{"formula": "geminal-silanol-terminated α-quartz SiO₂(0001) (9.7 OH nm⁻²)", "case": "etch step (*O)2Si(OH)2 + HCOOH(g) → (*O)Si(OCHO)(OH)2 + *OH (HCOOH breaking the Si-O back bond), computational cell spanning 1.44 nm² in the surface plane", "xc": "RPBE//r2SCAN+rVV10", "remark": "r2SCAN+rVV10 missed its lab check on barriers", "reaction barrier measured from the adsorbed initial state [eV]": 2.66, "transition-state energy relative to the separated reactants [eV]": 2.40, "activation energy of the reverse reaction [eV]": 0.48}
{"formula": "amorphous Ga-Zn oxide (Ga:Zn = 1:1)", "case": "O atom (bonded to 2 Ga and 2 Zn at 1.86 to 2.32 Å), defect-free, quenched sample 2", "xc": "LAK on r2SCAN geometries", "remark": "such values missed their lab check; a learned potential made the glass; the sign means little, as η is near 1", "¹⁷O NMR quadrupolar coupling parameter C_Q [MHz]": -3.16}
{"formula": "short-circuited Pd(111)/wurtzite ZnO(0001)/Pd(111) capacitor", "case": "8 cation planes thick, fcc Pd strained to fit the film, abrupt single-domain model, at the interface that the polarization points away from", "xc": "r2SCAN+rVV10", "remark": "not checked against measurements", "O(film)–Pd(electrode) contacts per unit interface area [per nm²]": 11.1, "shortest contact distance between film O and electrode Pd atoms [Å]": 2.17, "average contact length d_avg from oxygen in the film to palladium in the electrode [Å]": 2.18, "Zn(film)–Pd(electrode) contacts per unit interface area [per nm²]": 22.2, "shortest contact distance between film Zn and electrode Pd atoms [Å]": 2.69, "average contact length d_avg from zinc in the film to palladium in the electrode [Å]": 3.05}
{"formula": "reaction tmm* → CH2C(CH)CH2* + H* on Si-terminated tetragonal MoSi2(112)", "case": "tmm: trimethylenemethane", "xc": "RPBE//rev-vdW-DF2", "remark": "not checked against measurements", "reaction energy with each species adsorbed separately [eV]": 0.30}
{"formula": "one adsorbed F atom on the bare (100) surface of TiN", "xc": "r2SCAN+rVV10", "remark": "not checked against measurements; the program warned about an electronic state", "Ead, free-atom reference (negative for exothermic adsorption) [eV]": -5.539}
{"formula": "8-layer stack of BN in Ab Bc Ca Ab Bc Ca Ab Bc stacking", "case": "site order: bottom to top, uppercase = anion", "xc": "DFT (LDA)", "remark": "not checked against measurements", "change in average atomic-site electrostatic potential from layer 1 to layer 2 (numbered from the bottom up) [mV]": 163.2, "change in average atomic-site electrostatic potential from layer 2 to layer 3 (numbered from the bottom up) [mV]": 147.8, "change in average atomic-site electrostatic potential from layer 3 to layer 4 (numbered from the bottom up) [mV]": 147.8, "change in average atomic-site electrostatic potential from layer 4 to layer 5 (numbered from the bottom up) [mV]": 147.8, "change in average atomic-site electrostatic potential from layer 5 to layer 6 (numbered from the bottom up) [mV]": 147.7, "change in average atomic-site electrostatic potential from layer 6 to layer 7 (numbered from the bottom up) [mV]": 147.6}
{"formula": "SiC", "sg": "P63mc", "case": "C vacancy at the threading edge (a-type) dislocation, 4H polytype, Burgers vector 1/3⟨11-20⟩, line along [0001], glide plane (1-100), lowest core structure found, one defect per 10.1 Å of line", "xc": "HSE06 on r2SCAN geometries", "remark": "the same calculation in r2SCAN missed its lab check in Si; may not be converged with the cell's size; a better reconstructed core would probably bind less", "segregation energy from the bulk (charge state +2) to the dislocation core (charge state 0), Fermi level at mid-gap, sign chosen so that positive means attraction [eV]": 5.16, "segregation energy to the dislocation for charge state +2, sign chosen so that positive means attraction [eV]": 3.49, "segregation energy to the dislocation for charge state +1, sign chosen so that positive means attraction [eV]": 4.70, "segregation energy to the dislocation for charge state 0, sign chosen so that positive means attraction [eV]": 5.35}
{"formula": "solid Zr(C5Me5)(iPr-famd)Cl2", "case": "molecular crystal, space group P212121, 4 formula units per primitive cell, an ordered model of a disordered crystal", "xc": "r2SCAN+rVV10//rev-vdW-DF2", "remark": "the same calculation in rev-vdW-DF2 missed its lab check on differences between like compounds", "vibrationless sublimation energy Δ_subE at 0 K [kJ mol⁻¹]": 137.6, "ΔH_subl at 298 K (est., static energy less 2RT) [kJ mol⁻¹]": 132.6}